We ran r2SCAN on 3R-MoSSe (R3m) (-1% uniaxial strain along [11-20]) (remark: doubtful) and found that its mean electron mass is 0.57 m_e.
When tetragonal InAlN2 (No. 115) is calculated with PET-MAD-S 1.6 (machine-learned potential), the elastic constant C44 is 126.1 GPa, the Poisson's ratio (Hill average) is 0.279, the Vickers hardness (empirical estimate) is 13.57 GPa, the longitudinal speed of sound in a polycrystal is 7.291 km/s, the transverse speed of sound in a polycrystal is 4.036 km/s and the elastic Debye temperature is 572.7 K.
We ran PBEsol on tetragonal LaInN2 (No. 123) (external pressure of 12 GPa) and found that its volume is 15 Å³/atom.
We ran RPBE on inverse perovskite Ba3PbO (-2.4% (001) biaxial strain, out-of-plane dimension fixed) and found that its energy relative to the unstrained cell is 10.47 meV/atom and its mean in-plane stress, positive in tension is -2.115 GPa.